Computed values

Crystal & Space group & System & Theory & Remark & Result \\
\hline
ordered W$_{0.5}$Mo$_{0.5}$S$_{1.5}$Se$_{0.5}$ & No. 156 & neutral molybdenum-on-tungsten antisite (MoW), 24-atom simulation cell & PBE+D3(BJ) & - & mean outward shift of the defect site's first shell of neighbours -0.003 Å; largest shift of a host atom 0.006 Å \\
NbPSe & No. 71 & (1 0 0) facet, t$_{film}$ = 5.1 Å & DFT-PBEsol & - & density of states within about 0.2 eV of the Fermi level 0.683 states/eV per atom \\
LaAsO$_{3}$ & No. 11 & (0 0 1) facet, t$_{film}$ = 6.1 Å & DFT-PBE & - & electron affinity 1.98 eV \\
Ag$_{3}$Pt & No. 221 & (1 1 1) facet, t$_{film}$ = 4.6 Å & PBE+SOC & - & computed band gap 0.00 eV \\
Ga$_{2}$AlAs$_{3}$ & No. 1 & neutral missing gallium atom (VGa) (site 4 of 4), 24-atom cell, μ$_{i}$ = μ$_{i}$(pure element) & DFT-PBE & doubtful: it includes the strain energy of another functional's geometry & formation energy 3.03 eV \\
L10 CoNi & P4/mmm & (110) surface, 8.6 Å film & DFT-PBEsol & - & work function 4.88 eV \\
ordered LaNi$_{4}$Al$_{0.5}$Ga$_{0.5}$ & No. 187 & - & PET-OMat-S (machine-learned potential) & - & volume 15.0 Å³/atom \\
Ba$_{2}$F$_{2}$BrCl & No. 99 & - & DFT-PBEsol & - & lattice constant a 4.407 Å; lattice constant c 7.294 Å \\